Crystal	Case	Functional	Remark	Built-in potential V$_{bi}$ (n-type Schottky barrier at the top electrode minus that at the bottom, at D = 0) [V]
w-Al$_{0.67}$Sc$_{0.33}$N(0001) capacitor (Pt(111) electrodes, shorted, V = 0)	8 cation planes thick, ordered alloy with zigzag chains of the rarer cation, fcc Pt strained to fit the film, abrupt single-domain model, with Ta in place of the metal of the electrode's first plane at its top interface	RPBE on r²SCAN+rVV10 geometries	not checked against measurements; an electrode reconstructed; such voltages were far off in lab checks, mostly with the wrong sign	-0.66